Simulation summary

According to r²SCAN, WFe2Te4 (I-42m, No. 121) has a calculated energy band gap of 0.82 eV. At the r2SCAN+U level, Mn3Al2Si3O12 (Ia-3d) shows a calculated energy band gap of 4.39 eV. At the DD-r2SCANH with spin-orbit coupling level, AuCsO2 (Cmcm, No. 63) shows a calculated energy band gap of 4.75 eV. According to HSE06, CsI4 (P21/c, No. 14) has a calculated energy band gap of 2.47 eV. According to evGW0, TaI3Br (P-1, No. 2) has a calculated energy band gap of 1.89 eV. At the PBE level, Sc2YLaO6 (Pmn21, No. 31) shows a calculated energy band gap of 4.15 eV. According to r2SCAN+rVV10, CdSi4P4Cl2 (P63mc, No. 186) has a calculated energy band gap of 0.83 eV. At the HSEsol level, K2PtAs2 (Cmcm) shows a calculated energy band gap of 1.07 eV.